{"compound": "atomic F adsorbed on Ru(0001), with a quarter layer of O in hcp hollows (2×2)", "system": "coverage 0.99 per nm²", "method": "r2SCAN+rVV10", "length of the shortest adsorbate-to-surface F-Ru bond [angstrom]": 1.92}